Computed values

With BEEF-vdW, we obtain for BaAg₂Al (No. 63) a theoretical E_gap of 0.00 eV. With r2SCAN+D3(BJ), we obtain for 21H-carborundum a theoretical E_gap of 1.97 eV. When SiC (4H) is measured, the band gap is 3.2 eV (approximate value). With MN15, we obtain for InAl₄BN₆ (No. 8) a theoretical E_gap of 5.39 eV. Calculations on tantalum(V) fluoride (No. 85) with TASK yield a theoretical E_gap of 6.79 eV. Calculations on SrAuO₂ (No. 12) with LDA yield a theoretical E_gap of 1.47 eV. With LDA, we obtain for C₁₂H₈AuN₅O₃ (No. 5) (biaxial ε∥ = -0.75%, (001) plane) a theoretical E_gap of 1.11 eV. With TPSSh, we obtain for In5AlP5Sb (P3m1) a theoretical E_gap of 0.00 eV. Calculations on KInP₂S₇ (No. 5) with evGW@r2SCAN yield a theoretical E_gap of 4.13 eV. Calculations on Hg5S3Se2 (Cm) (+2.4% uniaxial strain along [010], other dimensions held) with PBE0 yield a theoretical E_gap of 0.61 eV. Calculations on Cs₃MoO₈ (No. 121) with PBEsol yield a theoretical E_gap of 0.97 eV. With B3LYP, we obtain for KAlSe₂ (No. 140) (biaxial ε∥ = +1.2%, (001) plane) a theoretical E_gap of 4.29 eV. With SCAN, we obtain for BaAl₂Zr₂O₈ (No. 147) a theoretical E_gap of 4.68 eV. With HSE06, we obtain for LiCuGa₂Te₄ (No. 121) a theoretical E_gap of 1.01 eV. With HSE06@PBE, we obtain for icosahedral boron arsenide (B₆As) (under +0.75% shear between [0001] and [112̄0]) a theoretical E_gap of 3.37 eV. Experiment gives unstrained B6As (R-3m) a band gap of 3.47 eV. Calculations on YZrPt₂ (No. 123) with HSE06 yield a theoretical E_gap of 0.00 eV. With DD-r2SCANH, we obtain for Ca₂MnO₃ (No. 71) a theoretical E_gap of 5.04 eV. With HSE06, we obtain for BePb₃S₄ (No. 121) a theoretical E_gap of 0.85 eV. With HISS, we obtain for CoPt (No. 129) a theoretical E_gap of 0.00 eV. Experimentally, CoPt (P4/mmm) has a band gap of 0 eV (metallic, no gap). Calculations on ScHfNO₂ (No. 24) (biaxial ε∥ = +1%, (001) plane) with r²SCAN yield a theoretical E_gap of 2.66 eV. Calculations on SrMg₂Pt (No. 63) with HSE06 yield a theoretical E_gap of 0.00 eV. With PBEsol, we obtain for nickel monogermanide (No. 198) (+2% uniaxial deformation along [111], cell otherwise fixed) a theoretical E_gap of 0.00 eV. With r²SCAN, we obtain for NaBaAgHfS₄ (No. 112) a theoretical E_gap of 2.02 eV. With r²SCAN, we obtain for RhCo (C2/m) a theoretical E_gap of 0.00 eV. With Hartree-Fock, we obtain for ordered RbKAgAs₀.₅P₀.₅ (No. 1) (ordered, space group P1, 50% unlike pairs) a theoretical E_gap of 7.00 eV.